When orthorhombic Ga5InN4 (space group #36) is calculated with DFT-r2SCAN, the E_form is -0.38 eV per atom.
We ran DFT-r2SCAN on SrInRhO4 (space group P21/c) and found that its E_form is -1.90 eV per atom.
We ran DFT-r2SCAN on orthorhombic GaLaCa3Sb4 (space group #71) and found that its E_form is -1.03 eV per atom.
We ran DFT-r2SCAN on BiAlO3 (space group Pna21) (no spin) and found that its E_form is -2.22 eV per atom.
When rhombohedral Hf11N12 (space group #166) is calculated with DFT-r2SCAN, the E_form is -1.84 eV per atom.
When hexagonal Mn3MoNbP5 (space group #186) is calculated with r2SCAN+rVV10, the E_form is -0.71 eV per atom.
When triclinic RuCu5O4 (space group #2) is calculated with DFT-r2SCAN, the E_form is -0.62 eV per atom.
When orthorhombic PdBe2Br6 (space group #53) is calculated with optB86b-vdW, the E_form is -0.75 eV per atom.
We ran DFT-r2SCAN on trigonal AuRh5C4 (space group #143) and found that its E_form is 0.08 eV per atom.
We ran DFT-r2SCAN on orthorhombic Ru2NdO5 (space group #62) and found that its E_form is -1.90 eV per atom.
When BiTi2O6 (space group C2/c) is calculated with r2SCAN+rVV10, the E_form is -2.64 eV per atom.
We ran DFT-r2SCAN on fcc Gd and found that its E_form is 0.06 eV per atom.